Q: What does TASK on r²SCAN geometries give for cubic SrTiO3 (Pm-3m) doped with Ce on 12.5% of the Ti sites (2.1×10²¹ cm⁻³) (regularly spaced neutral dopants, constrained to the pristine r2SCAN cell, no SO coupling) (remark: not checked against measurements; forms that distort the whole host were lower)?
A: The mean energy of the Ce f level in the conduction band (above the valence band edge) is 4.21 eV, the bottom of the Ce f level in the conduction band (above the valence band edge) is 3.65 eV, the top of the Ce f level in the conduction band (above the valence band edge) is 5.12 eV, the filling of the Ce f level in the conduction band is 0.0 % and the share on Ce of the Ce f level in the conduction band is 64 %.